Computed values

Crystal  Symmetry  Theory  Result  expt.
orthorhombic N<sub>3</sub>UY  Pnma, orthorhombic  DFT-PBE  density ρ 8.63 g/cm^3; formation energy with respect to competing phases 32 meV atom⁻¹; E<sub>coh</sub> 6.70 eV atom⁻¹  -
tetragonal Co<sub>2</sub>KSe<sub>2</sub>  I4/mmm, tetragonal  DFT-r2SCAN  density ρ 5.39 g/cm^3; E<sub>coh</sub> 3.53 eV atom⁻¹  -
Be3Ru2Pr  P6/mmm  DFT-PBE  density ρ 7.13 g/cm^3; formation energy with respect to competing phases 150 meV atom⁻¹; DOS at E<sub>F</sub> 0.79 per eV per atom  -
orthorhombic CaCuNi<sub>4</sub>Si<sub>3</sub>  Cmcm, orthorhombic  DFT-r2SCAN  density ρ 5.65 g/cm^3; formation energy with respect to competing phases 11 meV atom⁻¹; E<sub>coh</sub> 4.82 eV atom⁻¹; DOS at E<sub>F</sub> 0.42 per eV per atom  -
Sc2RuIn  P4/mmm  DFT-PBE  density ρ 6.46 g/cm^3; formation energy with respect to competing phases -98 meV atom⁻¹; E<sub>coh</sub> 4.90 eV atom⁻¹; DOS at E<sub>F</sub> 0.36 per eV per atom  -
N3S4Cl  Fmm2  rev-vdW-DF2  density ρ 2.08 g/cm^3  -
tetragonal O<sub>5</sub>TlV<sub>2</sub>  P4/n, tetragonal  DFT-r2SCAN  density ρ 4.60 g/cm^3; formation energy with respect to competing phases 15 meV atom⁻¹; E<sub>coh</sub> 5.51 eV atom⁻¹  -
triclinic Fe<sub>3</sub>Mg<sub>7</sub>O<sub>10</sub>  P-1, triclinic  r2SCAN+U  density ρ 4.30 g/cm^3; formation energy with respect to competing phases 11 meV atom⁻¹  -
monoclinic S<sub>4</sub>SiSr<sub>2</sub>  P2<sub>1</sub>/m, monoclinic  DFT-r2SCAN  density ρ 3.19 g/cm^3; E<sub>coh</sub> 4.69 eV atom⁻¹  density 3.23 g/cm³ (monoclinic, X-ray density)
tetragonal F<sub>4</sub>LiMo  I4<sub>1</sub>md, tetragonal  r2SCAN+U  density ρ 4.11 g/cm^3  -
tetragonal CLuSi<sub>2</sub>V<sub>2</sub>  P4/mmm, tetragonal  DFT-r2SCAN  density ρ 6.76 g/cm^3; E<sub>coh</sub> 5.72 eV atom⁻¹; DOS at E<sub>F</sub> 0.348 per eV per atom  -
hexagonal As<sub>2</sub>BaRh<sub>3</sub>  P6/mmm, hexagonal  DFT-r2SCAN  density ρ 8.91 g/cm^3; formation energy with respect to competing phases 88 meV atom⁻¹; E<sub>coh</sub> 4.71 eV atom⁻¹; DOS at E<sub>F</sub> 0.69 per eV per atom  -